Relaxed structures from a DFT study of these cases:
- a 2-atom Fe cluster on bare GaAs(110)
- a single Fe adatom on bare GaAs(110)
- a 3-atom Fe cluster on bare GaAs(110)
- a 4-atom Fe cluster on bare GaAs(110)
- a 5-atom Fe cluster on bare GaAs(110)
- a 6-atom Fe cluster on bare GaAs(110)

They can include metastable forms and reference structures, such as a clean host or a free molecule. Learned potentials proposed many of the starting structures, and made any amorphous part.

A slab (As30Fe4Ga30, net moment 12 μB), relaxed in r2SCAN+rVV10 with the first 24 atoms held:
64
Lattice="11.9803 0 0 0 11.2952 0 0 0 27" pbc="T T F"
As 1.997 1.584 2
As 5.99 1.584 2
As 9.984 1.584 2
As 1.997 7.231 2
As 5.99 7.231 2
As 9.984 7.231 2
Ga 0 0.396 2.671
Ga 3.993 0.396 2.671
Ga 7.987 0.396 2.671
Ga 0 6.044 2.671
Ga 3.993 6.044 2.671
Ga 7.987 6.044 2.671
Ga 1.997 2.787 4.159
Ga 5.99 2.787 4.159
Ga 9.984 2.787 4.159
As 0 4.21 4.238
As 3.993 4.21 4.238
As 7.987 4.21 4.238
Ga 1.997 8.434 4.159
Ga 5.99 8.434 4.159
Ga 9.984 8.434 4.159
As 0 9.858 4.238
As 3.993 9.858 4.238
As 7.987 9.858 4.238
As 9.986 1.271 6.077
Ga 3.996 0.024 6.221
As 2.009 1.466 6.24
As 5.982 1.467 6.241
Ga 0.058 11.271 6.214
Ga 7.933 11.272 6.213
Ga 0.009 5.657 6.252
Ga 3.993 5.651 6.255
Ga 7.978 5.657 6.253
As 2.002 7.095 6.26
As 5.985 7.095 6.26
As 9.984 7.08 6.276
Ga 9.985 2.687 7.995
As 8.071 4.183 8.198
As 11.899 4.182 8.198
As 3.993 9.923 8.224
As 7.988 9.86 8.207
As 11.977 9.863 8.211
Ga 1.985 2.857 8.3
Ga 6.005 2.857 8.302
As 3.994 4.305 8.32
Ga 2.004 8.457 8.338
Ga 5.981 8.457 8.336
Ga 9.983 8.431 8.375
Fe 9.984 5.53 9.41
Ga 0.072 0.395 9.767
Ga 7.906 0.388 9.765
Ga 3.99 0.458 9.811
Ga 3.993 6.169 9.919
As 9.978 1.568 10.316
As 1.975 1.667 10.489
As 6.008 1.665 10.489
Fe 8.739 3.913 10.609
Fe 11.24 3.921 10.605
As 2.126 7.518 10.587
As 5.865 7.513 10.584
As 9.981 7.739 10.716
Ga 0.227 6.103 10.862
Ga 7.756 6.087 10.857
Fe 9.985 5.544 11.759

A slab (As30Fe4Ga30, net moment 10 μB), relaxed in r2SCAN+rVV10 with the first 24 atoms held:
64
Lattice="11.9803 0 0 0 11.2952 0 0 0 27" pbc="T T F"
As 1.997 1.584 2
As 5.99 1.584 2
As 9.984 1.584 2
As 1.997 7.231 2
As 5.99 7.231 2
As 9.984 7.231 2
Ga 0 0.396 2.671
Ga 3.993 0.396 2.671
Ga 7.987 0.396 2.671
Ga 0 6.044 2.671
Ga 3.993 6.044 2.671
Ga 7.987 6.044 2.671
Ga 1.997 2.787 4.159
Ga 5.99 2.787 4.159
Ga 9.984 2.787 4.159
As 0 4.21 4.238
As 3.993 4.21 4.238
As 7.987 4.21 4.238
Ga 1.997 8.434 4.159
Ga 5.99 8.434 4.159
Ga 9.984 8.434 4.159
As 0 9.858 4.238
As 3.993 9.858 4.238
As 7.987 9.858 4.238
Ga 0.007 5.777 6.127
As 1.997 1.314 6.151
As 5.986 1.412 6.239
As 9.981 1.388 6.217
Ga 4.022 5.688 6.193
Ga 7.982 5.659 6.242
As 2.033 7.117 6.233
As 6 7.124 6.257
As 9.967 7.126 6.263
Ga 4.029 11.21 6.29
Ga 11.955 11.216 6.283
Ga 7.971 11.256 6.255
As 3.987 4.233 8.105
As 0.013 4.285 8.064
Ga 2.082 2.585 8.175
Ga 9.947 2.76 8.24
As 7.973 4.212 8.227
Ga 5.959 2.786 8.3
As 7.977 9.825 8.272
As 0.038 9.856 8.329
Ga 2.002 8.37 8.366
Ga 5.922 8.409 8.406
Ga 10.007 8.435 8.396
As 3.958 9.899 8.371
Ga 7.924 0.452 9.724
Ga 7.923 6.006 9.848
Ga 0.412 0.439 9.863
Ga 3.839 0.564 9.925
Fe 1.81 4.406 9.852
Fe 11.867 2.956 10.097
Ga 4.02 5.651 10.174
Ga 11.785 5.794 10.21
As 10.046 1.477 10.424
As 1.953 7.066 10.45
As 5.995 1.641 10.481
As 5.918 7.134 10.536
As 9.89 7.217 10.547
Fe 2.037 2.065 10.557
As 3.319 3.686 11.716
Fe 0.948 3.865 11.962

A slab (As30Fe4Ga30, net moment 6 μB), relaxed in PBEsol with the first 24 atoms held:
64
Lattice="11.9803 0 0 0 11.2952 0 0 0 27" pbc="T T F"
As 1.997 1.584 2
As 5.99 1.584 2
As 9.984 1.584 2
As 1.997 7.231 2
As 5.99 7.231 2
As 9.984 7.231 2
Ga 0 0.396 2.671
Ga 3.993 0.396 2.671
Ga 7.987 0.396 2.671
Ga 0 6.044 2.671
Ga 3.993 6.044 2.671
Ga 7.987 6.044 2.671
Ga 1.997 2.787 4.159
Ga 5.99 2.787 4.159
Ga 9.984 2.787 4.159
As 0 4.21 4.238
As 3.993 4.21 4.238
As 7.987 4.21 4.238
Ga 1.997 8.434 4.159
Ga 5.99 8.434 4.159
Ga 9.984 8.434 4.159
As 0 9.858 4.238
As 3.993 9.858 4.238
As 7.987 9.858 4.238
As 2.004 1.311 6.132
As 9.966 1.307 6.126
Ga 7.893 -0.001 6.224
Ga 0.019 5.718 6.177
Ga 4.008 5.717 6.231
As 2.01 7.136 6.213
As 5.948 1.487 6.267
Ga 8.003 5.674 6.251
As 9.987 7.12 6.346
As 6.009 7.157 6.289
Ga 4.038 11.225 6.275
Ga 11.973 11.187 6.276
Ga 10.11 2.66 8.083
Ga 1.895 2.555 8.165
As 8.065 4.185 8.206
As 3.884 4.258 8.212
As 11.956 9.813 8.344
As 7.867 10.087 8.339
Ga 5.95 2.873 8.362
Ga 2.024 8.319 8.385
Ga 5.922 8.544 8.399
As 3.896 9.954 8.374
As 0.12 4.89 8.494
Ga 9.756 8.624 8.543
Fe 10.438 6.467 9.035
Ga 11.928 0.625 9.472
Fe 11.939 2.854 9.601
Ga 3.893 0.797 9.663
Ga 8.002 0.845 9.697
Fe 2.021 4.414 9.743
Ga 8.154 6.245 9.697
Fe 9.976 4.351 9.897
Ga 4.152 6.046 9.923
As 1.932 6.809 10.339
As 6.132 7.285 10.516
As 5.935 1.795 10.562
As 9.936 2.026 10.723
As 2.058 2.239 10.71
Ga 0.204 4.764 11.281
As 10.2 6.315 11.339

A slab (As30Fe4Ga30, net moment 8 μB), relaxed in rev-vdW-DF2 with the first 24 atoms held:
64
Lattice="11.9803 0 0 0 11.2952 0 0 0 27" pbc="T T F"
As 1.997 1.584 2
As 5.99 1.584 2
As 9.984 1.584 2
As 1.997 7.231 2
As 5.99 7.231 2
As 9.984 7.231 2
Ga 0 0.396 2.671
Ga 3.993 0.396 2.671
Ga 7.987 0.396 2.671
Ga 0 6.044 2.671
Ga 3.993 6.044 2.671
Ga 7.987 6.044 2.671
Ga 1.997 2.787 4.159
Ga 5.99 2.787 4.159
Ga 9.984 2.787 4.159
As 0 4.21 4.238
As 3.993 4.21 4.238
As 7.987 4.21 4.238
Ga 1.997 8.434 4.159
Ga 5.99 8.434 4.159
Ga 9.984 8.434 4.159
As 0 9.858 4.238
As 3.993 9.858 4.238
As 7.987 9.858 4.238
As 9.975 1.331 6.181
Ga 0.002 5.723 6.215
Ga 3.998 5.684 6.236
As 2.004 1.385 6.274
As 5.992 1.439 6.297
Ga 7.996 5.655 6.269
As 2.006 7.14 6.301
As 6.004 7.12 6.313
As 9.972 7.133 6.273
Ga 0.015 11.215 6.314
Ga 4.03 11.223 6.323
Ga 7.94 11.21 6.319
Ga 9.867 2.708 8.162
As 4.067 4.26 8.236
As 8.008 4.345 8.337
As 11.783 4.427 8.329
Ga 2.126 2.652 8.372
Ga 6.087 2.796 8.408
As 4.004 9.814 8.385
As 8.023 9.833 8.401
As 11.951 9.894 8.395
Ga 6.029 8.335 8.541
Ga 10.019 8.303 8.497
Ga 1.955 8.383 8.501
Fe 2.137 5.003 9.498
Ga 4.027 0.466 9.871
Ga 7.936 0.503 9.887
Ga 11.969 0.508 9.956
Fe 9.997 4.496 10.053
Fe 0.788 3.344 10.246
Fe 0.02 5.82 10.226
Ga 4.145 5.903 10.354
As 9.957 1.823 10.527
As 10.069 7.005 10.611
As 5.968 1.713 10.657
Ga 7.908 5.507 10.722
As 1.872 7.16 10.67
As 6.085 7.23 10.823
As 2.03 1.442 10.946
Ga 11.426 4.316 12.11

A slab (As30Fe4Ga30, net moment 12 μB), relaxed in PBEsol with the first 24 atoms held:
64
Lattice="11.9803 0 0 0 11.2952 0 0 0 27" pbc="T T F"
As 1.997 1.584 2
As 5.99 1.584 2
As 9.984 1.584 2
As 1.997 7.231 2
As 5.99 7.231 2
As 9.984 7.231 2
Ga 0 0.396 2.671
Ga 3.993 0.396 2.671
Ga 7.987 0.396 2.671
Ga 0 6.044 2.671
Ga 3.993 6.044 2.671
Ga 7.987 6.044 2.671
Ga 1.997 2.787 4.159
Ga 5.99 2.787 4.159
Ga 9.984 2.787 4.159
As 0 4.21 4.238
As 3.993 4.21 4.238
As 7.987 4.21 4.238
Ga 1.997 8.434 4.159
Ga 5.99 8.434 4.159
Ga 9.984 8.434 4.159
As 0 9.858 4.238
As 3.993 9.858 4.238
As 7.987 9.858 4.238
As 9.983 1.254 6.069
Ga 0.02 5.768 6.148
Ga 7.967 5.768 6.148
As 2.01 1.392 6.23
As 5.977 1.392 6.23
Ga 3.993 5.682 6.242
As 9.984 7.148 6.29
As 2.015 7.168 6.289
As 5.972 7.168 6.288
Ga 0.049 11.199 6.291
Ga 3.994 11.226 6.283
Ga 7.938 11.199 6.291
As 0.129 4.24 8.038
As 7.859 4.24 8.038
Ga 9.985 2.393 8.134
As 3.994 4.279 8.241
Ga 2.081 2.742 8.289
Ga 5.906 2.742 8.29
As 3.993 9.841 8.345
Ga 9.984 8.444 8.435
As 8.018 9.944 8.412
As 11.949 9.945 8.412
Ga 1.945 8.418 8.48
Ga 6.042 8.417 8.48
Fe 9.984 4.952 8.962
Ga 3.994 0.509 9.804
Ga 8.11 0.695 9.829
Ga 11.857 0.695 9.83
Ga 3.994 6.058 9.913
Fe 8.662 3.1 10.022
Fe 11.307 3.1 10.022
Ga 0.221 5.427 10.432
Ga 7.768 5.426 10.431
As 9.985 6.926 10.392
As 2.003 1.758 10.545
As 5.984 1.757 10.544
As 1.952 7.147 10.602
As 6.036 7.146 10.602
Fe 9.984 4.481 11.31
As 9.984 1.74 11.47

A slab (As30Fe4Ga30, net moment 12 μB), relaxed in rev-vdW-DF2 with the first 24 atoms held:
64
Lattice="11.9803 0 0 0 11.2952 0 0 0 27" pbc="T T F"
As 1.997 1.584 2
As 5.99 1.584 2
As 9.984 1.584 2
As 1.997 7.231 2
As 5.99 7.231 2
As 9.984 7.231 2
Ga 0 0.396 2.671
Ga 3.993 0.396 2.671
Ga 7.987 0.396 2.671
Ga 0 6.044 2.671
Ga 3.993 6.044 2.671
Ga 7.987 6.044 2.671
Ga 1.997 2.787 4.159
Ga 5.99 2.787 4.159
Ga 9.984 2.787 4.159
As 0 4.21 4.238
As 3.993 4.21 4.238
As 7.987 4.21 4.238
Ga 1.997 8.434 4.159
Ga 5.99 8.434 4.159
Ga 9.984 8.434 4.159
As 0 9.858 4.238
As 3.993 9.858 4.238
As 7.987 9.858 4.238
As 9.983 1.275 6.115
Ga 3.994 0.022 6.268
As 2.001 1.484 6.291
As 5.986 1.484 6.291
Ga 0.008 5.65 6.291
Ga 3.993 5.64 6.298
Ga 7.979 5.649 6.291
As 2.004 7.107 6.304
As 5.982 7.107 6.304
As 9.984 7.093 6.317
Ga 0.059 11.253 6.263
Ga 7.927 11.253 6.263
Ga 9.983 2.67 8.079
As 8.087 4.224 8.315
As 11.881 4.222 8.313
As 8.007 9.849 8.292
As 3.994 9.938 8.312
As 11.96 9.851 8.293
Ga 1.974 2.853 8.404
Ga 6.013 2.853 8.405
As 3.994 4.318 8.406
Ga 2.004 8.445 8.431
Ga 5.983 8.443 8.431
Ga 9.984 8.358 8.506
Fe 9.986 5.524 9.542
Ga 0.088 0.373 9.909
Ga 7.898 0.37 9.909
Ga 3.993 0.468 9.965
Ga 3.994 6.173 10.061
As 9.982 1.59 10.462
As 1.962 1.711 10.654
As 6.024 1.71 10.655
Fe 8.748 3.878 10.714
Fe 11.231 3.884 10.713
As 2.12 7.559 10.735
As 5.871 7.555 10.735
As 9.983 7.737 10.906
Ga 7.725 6.04 11.008
Ga 0.263 6.05 11.008
Fe 9.986 5.499 11.87

A slab (As30Fe5Ga30, net moment 16 μB), relaxed in r2SCAN+rVV10 with the first 24 atoms held:
65
Lattice="11.9803 0 0 0 11.2952 0 0 0 27" pbc="T T F"
As 1.997 1.584 2
As 5.99 1.584 2
As 9.984 1.584 2
As 1.997 7.231 2
As 5.99 7.231 2
As 9.984 7.231 2
Ga 0 0.396 2.671
Ga 3.993 0.396 2.671
Ga 7.987 0.396 2.671
Ga 0 6.044 2.671
Ga 3.993 6.044 2.671
Ga 7.987 6.044 2.671
Ga 1.997 2.787 4.159
Ga 5.99 2.787 4.159
Ga 9.984 2.787 4.159
As 0 4.21 4.238
As 3.993 4.21 4.238
As 7.987 4.21 4.238
Ga 1.997 8.434 4.159
Ga 5.99 8.434 4.159
Ga 9.984 8.434 4.159
As 0 9.858 4.238
As 3.993 9.858 4.238
As 7.987 9.858 4.238
As 5.964 1.329 6.187
As 10.001 1.33 6.18
As 1.96 1.375 6.218
Ga 0.016 5.699 6.185
Ga 8.002 5.728 6.191
Ga 4.034 5.763 6.169
As 10.01 7.114 6.241
Ga 7.991 11.236 6.249
As 2.002 7.126 6.271
As 6.017 7.171 6.263
Ga 0.008 11.157 6.336
Ga 3.936 11.24 6.257
Ga 10.07 2.76 8.115
As 3.988 4.238 8.086
As 7.989 4.228 8.1
Ga 6.076 2.677 8.19
Ga 1.956 2.791 8.212
As 0.016 4.284 8.151
As 8.07 9.8 8.243
As 3.895 9.837 8.279
Ga 10.095 8.335 8.405
Ga 1.855 8.378 8.431
Ga 5.985 8.506 8.385
As 11.952 9.961 8.467
Fe 6.024 5.117 9.389
Ga 8.078 0.354 9.78
Ga 3.817 0.376 9.854
Fe 9.748 4.46 10.057
Fe 4.676 3.49 10.314
Ga 3.79 5.848 10.367
As 5.984 1.329 10.503
Fe 11.943 3.026 10.506
As 10.017 7.03 10.492
As 5.865 7.336 10.513
As 9.689 1.996 10.561
As 2.338 2.121 10.591
Fe 7.388 3.528 10.644
Ga 0.09 5.496 10.575
As 1.853 7.206 10.619
Ga 0.024 11.259 10.919
Ga 7.878 5.9 10.956

A slab (As30Fe5Ga30, net moment 16 μB), relaxed in r2SCAN+rVV10 with the first 24 atoms held:
65
Lattice="11.9803 0 0 0 11.2952 0 0 0 27" pbc="T T F"
As 1.997 1.584 2
As 5.99 1.584 2
As 9.984 1.584 2
As 1.997 7.231 2
As 5.99 7.231 2
As 9.984 7.231 2
Ga 0 0.396 2.671
Ga 3.993 0.396 2.671
Ga 7.987 0.396 2.671
Ga 0 6.044 2.671
Ga 3.993 6.044 2.671
Ga 7.987 6.044 2.671
Ga 1.997 2.787 4.159
Ga 5.99 2.787 4.159
Ga 9.984 2.787 4.159
As 0 4.21 4.238
As 3.993 4.21 4.238
As 7.987 4.21 4.238
Ga 1.997 8.434 4.159
Ga 5.99 8.434 4.159
Ga 9.984 8.434 4.159
As 0 9.858 4.238
As 3.993 9.858 4.238
As 7.987 9.858 4.238
As 2.014 1.248 6.059
As 5.998 1.396 6.204
As 9.978 1.437 6.243
Ga 7.989 5.647 6.241
Ga 4.02 5.709 6.225
Ga 11.965 5.707 6.207
As 1.999 7.093 6.24
As 6.025 7.122 6.265
As 9.955 7.122 6.259
Ga 4.062 11.183 6.298
Ga 11.919 11.237 6.252
Ga 7.999 11.271 6.27
Ga 2.003 2.639 7.941
As 4.002 4.236 8.219
As 7.947 4.215 8.241
As 0.039 4.262 8.154
Ga 5.958 2.717 8.264
Ga 10.011 2.87 8.261
Ga 2.097 8.458 8.291
Ga 5.946 8.505 8.348
As 11.973 9.804 8.252
Ga 9.942 8.433 8.382
As 3.998 9.959 8.385
As 7.977 9.983 8.371
Ga 11.865 0.367 9.772
Ga 7.962 6.042 9.841
Ga 7.94 0.63 9.934
Fe 2.001 4.077 9.874
As 2.04 1.371 10.139
Ga 11.921 5.755 10.239
Ga 4.036 6.023 10.342
As 5.777 1.564 10.445
As 10.064 1.748 10.501
As 9.97 7.187 10.513
As 1.915 7.329 10.497
As 6.054 7.341 10.518
Fe 4.365 3.637 10.699
Ga 4.004 10.888 10.846
Fe 0.24 3.452 11.297
Fe 2.056 5.223 11.839
Fe 2.505 2.887 11.96

A slab (As30Fe5Ga30, net moment 14 μB), relaxed in r2SCAN+rVV10 with the first 24 atoms held:
65
Lattice="11.9803 0 0 0 11.2952 0 0 0 27" pbc="T T F"
As 1.997 1.584 2
As 5.99 1.584 2
As 9.984 1.584 2
As 1.997 7.231 2
As 5.99 7.231 2
As 9.984 7.231 2
Ga 0 0.396 2.671
Ga 3.993 0.396 2.671
Ga 7.987 0.396 2.671
Ga 0 6.044 2.671
Ga 3.993 6.044 2.671
Ga 7.987 6.044 2.671
Ga 1.997 2.787 4.159
Ga 5.99 2.787 4.159
Ga 9.984 2.787 4.159
As 0 4.21 4.238
As 3.993 4.21 4.238
As 7.987 4.21 4.238
Ga 1.997 8.434 4.159
Ga 5.99 8.434 4.159
Ga 9.984 8.434 4.159
As 0 9.858 4.238
As 3.993 9.858 4.238
As 7.987 9.858 4.238
As 9.992 1.256 6.06
As 2.013 1.405 6.218
As 5.988 1.411 6.224
Ga 0.029 5.715 6.224
Ga 3.997 5.664 6.241
Ga 7.963 5.708 6.206
As 9.983 7.092 6.238
As 2.023 7.138 6.273
As 5.971 7.138 6.268
Ga 0.064 11.209 6.258
Ga 7.938 11.209 6.271
Ga 4.001 11.267 6.256
Ga 10.05 2.277 8.168
As 0.051 4.21 8.176
As 3.977 4.245 8.241
As 7.872 4.281 8.164
Ga 2.026 2.759 8.275
Ga 5.956 2.793 8.262
Ga 9.977 8.457 8.286
As 0.003 9.882 8.308
As 4.001 9.944 8.336
As 7.986 9.903 8.344
Ga 1.997 8.462 8.402
Ga 5.995 8.451 8.409
Fe 9.904 4.271 9.421
Ga 11.804 0.491 9.847
Ga 4.006 0.545 9.896
Ga 8.179 0.562 9.857
Ga 3.969 6.057 9.871
Ga 0.08 5.831 10.205
Ga 7.798 5.753 10.254
As 9.929 7.157 10.391
As 1.921 1.643 10.484
As 6.076 1.696 10.462
Fe 10.034 1.892 10.469
As 1.997 7.26 10.553
As 5.934 7.263 10.561
Fe 11.871 3.365 10.709
Fe 8.197 3.322 10.946
Fe 9.939 4.986 11.627
As 10.165 2.871 12.562

A slab (As30Fe5Ga30, net moment 16 μB), relaxed in r2SCAN+rVV10 with the first 24 atoms held:
65
Lattice="11.9803 0 0 0 11.2952 0 0 0 27" pbc="T T F"
As 1.997 1.584 2
As 5.99 1.584 2
As 9.984 1.584 2
As 1.997 7.231 2
As 5.99 7.231 2
As 9.984 7.231 2
Ga 0 0.396 2.671
Ga 3.993 0.396 2.671
Ga 7.987 0.396 2.671
Ga 0 6.044 2.671
Ga 3.993 6.044 2.671
Ga 7.987 6.044 2.671
Ga 1.997 2.787 4.159
Ga 5.99 2.787 4.159
Ga 9.984 2.787 4.159
As 0 4.21 4.238
As 3.993 4.21 4.238
As 7.987 4.21 4.238
Ga 1.997 8.434 4.159
Ga 5.99 8.434 4.159
Ga 9.984 8.434 4.159
As 0 9.858 4.238
As 3.993 9.858 4.238
As 7.987 9.858 4.238
As 5.979 1.292 6.143
As 9.991 1.322 6.161
As 1.971 1.367 6.228
Ga 0 5.716 6.191
Ga 7.994 5.742 6.165
Ga 4.007 5.768 6.156
As 1.991 7.147 6.275
As 9.987 7.146 6.27
As 6.005 7.158 6.257
Ga 0.002 11.157 6.344
Ga 3.935 11.21 6.29
Ga 8.003 11.193 6.276
Ga 6.219 2.594 8.116
Ga 10.111 2.739 8.092
As 0.043 4.29 8.146
As 3.946 4.279 8.12
As 8.059 4.319 8.141
Ga 1.941 2.749 8.242
As 3.945 9.843 8.338
As 8.018 9.888 8.348
Ga 1.858 8.414 8.44
Ga 6.004 8.47 8.379
Ga 10.04 8.329 8.49
As 11.929 9.944 8.475
Fe 5.934 4.859 9.399
Ga 7.768 0.511 9.837
Ga 4.08 0.375 9.941
Fe 4.711 2.922 10.087
Fe 9.814 4.271 10.13
Ga 3.788 5.986 10.06
Fe 7.308 3.069 10.332
As 9.789 1.811 10.433
Fe 0.007 3.017 10.533
Ga 0.067 5.491 10.533
As 9.952 6.941 10.544
As 5.929 7.174 10.476
As 2.33 1.963 10.552
As 1.84 7.196 10.612
Ga 7.86 5.588 10.844
Ga 0.012 11.199 10.893
As 5.957 1.147 11.354

A slab (As30Fe5Ga30, net moment 16 μB), relaxed in r2SCAN+rVV10 with the first 24 atoms held:
65
Lattice="11.9803 0 0 0 11.2952 0 0 0 27" pbc="T T F"
As 1.997 1.584 2
As 5.99 1.584 2
As 9.984 1.584 2
As 1.997 7.231 2
As 5.99 7.231 2
As 9.984 7.231 2
Ga 0 0.396 2.671
Ga 3.993 0.396 2.671
Ga 7.987 0.396 2.671
Ga 0 6.044 2.671
Ga 3.993 6.044 2.671
Ga 7.987 6.044 2.671
Ga 1.997 2.787 4.159
Ga 5.99 2.787 4.159
Ga 9.984 2.787 4.159
As 0 4.21 4.238
As 3.993 4.21 4.238
As 7.987 4.21 4.238
Ga 1.997 8.434 4.159
Ga 5.99 8.434 4.159
Ga 9.984 8.434 4.159
As 0 9.858 4.238
As 3.993 9.858 4.238
As 7.987 9.858 4.238
As 1.994 1.314 6.126
As 5.989 1.406 6.238
As 9.997 1.395 6.205
Ga 0.011 5.66 6.223
Ga 3.974 5.692 6.233
Ga 7.985 5.709 6.215
As 10.005 7.109 6.246
Ga 7.997 11.276 6.241
As 1.98 7.117 6.256
As 5.975 7.107 6.269
Ga 4.009 11.23 6.259
Ga 11.965 11.224 6.262
Ga 1.924 2.754 8.022
Ga 5.983 2.865 8.209
Ga 10.052 2.863 8.16
As 3.894 4.235 8.201
As 0.045 4.299 8.211
As 8.049 4.29 8.212
As 8.025 9.821 8.214
As 3.947 9.808 8.272
As 0.029 9.913 8.339
Ga 1.952 8.309 8.447
Ga 5.995 8.432 8.374
Ga 10.052 8.38 8.385
Ga 3.894 0.398 9.767
Ga 8.02 0.352 9.766
Ga 0.019 0.569 9.843
Fe 2.277 4.416 10.117
Ga 8.088 5.986 10.309
As 9.899 1.728 10.439
As 2.058 1.837 10.402
As 5.968 1.439 10.505
Fe 7.32 3.593 10.508
Fe 4.733 3.706 10.515
As 10.136 7.225 10.503
Ga 11.871 5.365 10.586
As 1.841 7.1 10.584
As 6.087 7.509 10.628
Ga 4.021 6.078 10.758
Fe 9.676 4.136 11.05
Fe 6.13 5.164 11.622

A slab (As30Fe5Ga30, net moment 16 μB), relaxed in r2SCAN+rVV10 with the first 24 atoms held:
65
Lattice="11.9803 0 0 0 11.2952 0 0 0 27" pbc="T T F"
As 1.997 1.584 2
As 5.99 1.584 2
As 9.984 1.584 2
As 1.997 7.231 2
As 5.99 7.231 2
As 9.984 7.231 2
Ga 0 0.396 2.671
Ga 3.993 0.396 2.671
Ga 7.987 0.396 2.671
Ga 0 6.044 2.671
Ga 3.993 6.044 2.671
Ga 7.987 6.044 2.671
Ga 1.997 2.787 4.159
Ga 5.99 2.787 4.159
Ga 9.984 2.787 4.159
As 0 4.21 4.238
As 3.993 4.21 4.238
As 7.987 4.21 4.238
Ga 1.997 8.434 4.159
Ga 5.99 8.434 4.159
Ga 9.984 8.434 4.159
As 0 9.858 4.238
As 3.993 9.858 4.238
As 7.987 9.858 4.238
As 2.006 1.246 6.05
As 5.986 1.412 6.209
As 9.971 1.44 6.24
Ga 7.989 5.646 6.239
Ga 4.019 5.697 6.233
Ga 11.971 5.691 6.23
As 1.999 7.086 6.244
Ga 11.911 11.24 6.247
As 6.024 7.115 6.26
As 9.959 7.114 6.258
Ga 4.06 11.188 6.294
Ga 7.983 11.284 6.264
Ga 2.035 2.611 7.946
As 0.049 4.248 8.215
As 3.997 4.241 8.237
As 7.951 4.219 8.241
As 11.964 9.814 8.242
Ga 5.957 2.729 8.279
Ga 10.007 2.867 8.259
Ga 2.084 8.471 8.282
Ga 5.943 8.492 8.339
Ga 9.919 8.466 8.351
As 4.004 9.951 8.369
As 7.961 10.002 8.362
Ga 11.926 0.372 9.771
Ga 7.944 6.056 9.827
Ga 7.954 0.638 9.947
Fe 2.025 3.979 9.914
As 2.139 1.281 10.111
Ga 11.915 5.915 10.196
Ga 3.994 5.989 10.338
As 5.796 1.574 10.45
As 10.098 1.742 10.493
As 6.015 7.319 10.507
As 9.921 7.261 10.49
As 1.936 7.405 10.527
Fe 4.305 3.608 10.803
Ga 4.079 10.837 10.839
Fe 11.974 3.652 11.179
Fe 1.921 5.263 11.788
Fe 2.256 2.873 11.91

A slab (As30Fe5Ga30, net moment 14 μB), relaxed in r2SCAN+rVV10 with the first 24 atoms held:
65
Lattice="11.9803 0 0 0 11.2952 0 0 0 27" pbc="T T F"
As 1.997 1.584 2
As 5.99 1.584 2
As 9.984 1.584 2
As 1.997 7.231 2
As 5.99 7.231 2
As 9.984 7.231 2
Ga 0 0.396 2.671
Ga 3.993 0.396 2.671
Ga 7.987 0.396 2.671
Ga 0 6.044 2.671
Ga 3.993 6.044 2.671
Ga 7.987 6.044 2.671
Ga 1.997 2.787 4.159
Ga 5.99 2.787 4.159
Ga 9.984 2.787 4.159
As 0 4.21 4.238
As 3.993 4.21 4.238
As 7.987 4.21 4.238
Ga 1.997 8.434 4.159
Ga 5.99 8.434 4.159
Ga 9.984 8.434 4.159
As 0 9.858 4.238
As 3.993 9.858 4.238
As 7.987 9.858 4.238
As 9.989 1.268 6.075
As 2.005 1.403 6.217
As 5.984 1.413 6.223
Ga 0.016 5.713 6.221
Ga 3.991 5.661 6.241
Ga 7.947 5.71 6.204
As 9.97 7.087 6.232
Ga 0.052 11.21 6.247
As 2.016 7.13 6.268
As 5.959 7.144 6.272
Ga 7.937 11.215 6.276
Ga 3.997 11.268 6.257
Ga 10.231 2.249 8.199
As 0.059 4.229 8.186
As 3.97 4.241 8.242
As 7.859 4.291 8.168
Ga 2.015 2.758 8.271
Ga 5.952 2.795 8.262
Ga 9.957 8.451 8.276
As 7.977 9.906 8.346
As 11.975 9.858 8.282
As 3.989 9.955 8.343
Ga 1.999 8.457 8.391
Ga 5.98 8.46 8.416
Fe 9.88 4.263 9.395
Ga 11.795 0.449 9.819
Ga 3.98 0.558 9.921
Ga 8.19 0.555 9.871
Ga 3.963 6.053 9.87
Ga 0.069 5.848 10.244
Ga 7.798 5.778 10.219
As 9.924 7.188 10.402
As 1.871 1.649 10.479
As 6.077 1.689 10.454
Fe 10.056 1.872 10.498
As 1.999 7.271 10.547
As 5.923 7.263 10.57
Fe 11.839 3.414 10.764
Fe 8.21 3.308 10.933
Fe 9.911 5.009 11.596
As 10.112 2.905 12.579

A slab (As30Fe5Ga30, net moment 14 μB), relaxed in r2SCAN+rVV10 with the first 24 atoms held:
65
Lattice="11.9803 0 0 0 11.2952 0 0 0 27" pbc="T T F"
As 1.997 1.584 2
As 5.99 1.584 2
As 9.984 1.584 2
As 1.997 7.231 2
As 5.99 7.231 2
As 9.984 7.231 2
Ga 0 0.396 2.671
Ga 3.993 0.396 2.671
Ga 7.987 0.396 2.671
Ga 0 6.044 2.671
Ga 3.993 6.044 2.671
Ga 7.987 6.044 2.671
Ga 1.997 2.787 4.159
Ga 5.99 2.787 4.159
Ga 9.984 2.787 4.159
As 0 4.21 4.238
As 3.993 4.21 4.238
As 7.987 4.21 4.238
Ga 1.997 8.434 4.159
Ga 5.99 8.434 4.159
Ga 9.984 8.434 4.159
As 0 9.858 4.238
As 3.993 9.858 4.238
As 7.987 9.858 4.238
Ga 7.94 0.154 6.087
Ga 3.995 0.016 6.248
Ga 0.01 0.089 6.173
As 9.986 1.473 6.224
As 2.011 7.026 6.22
As 5.985 7.001 6.188
As 9.999 7.018 6.207
As 2.014 1.49 6.276
As 5.949 1.532 6.285
Ga 0.005 5.588 6.255
Ga 3.999 5.569 6.267
Ga 8.01 5.584 6.282
As 0.028 9.867 8.097
As 7.866 10.175 8.113
Ga 5.861 8.379 8.183
As 3.957 9.886 8.249
Ga 10.012 2.778 8.315
As 0.001 4.244 8.315
As 4.051 4.221 8.345
Ga 1.995 8.407 8.254
Ga 2.018 2.806 8.415
As 8.06 4.259 8.368
Ga 6.099 2.74 8.515
Ga 10.028 7.804 8.542
Fe 9.929 10.255 9.286
Fe 7.803 8.498 9.57
Ga 3.978 6.272 9.689
Ga 11.754 6.152 9.832
Ga 4.111 0.39 9.9
Ga 8.239 6.06 10.063
Ga 0.369 11.244 10.183
As 10.045 1.3 10.295
As 2.11 1.571 10.54
As 1.871 7.324 10.47
Fe 11.521 8.733 10.452
As 6.132 1.438 10.649
As 6.083 7.209 10.604
Ga 7.854 10.907 10.783
Fe 9.164 8.669 11.327
Fe 10.406 10.602 11.591
As 10.087 6.458 11.691
